Computed values

Calculations on AlLiK2P2 (Ibam, No. 72) with r2SCAN yield a D_calc of 2.09 g/cm^3, an E_compound − E_competing phases of -76 meV/atom and a cohesive energy per atom of 3.07 eV per atom.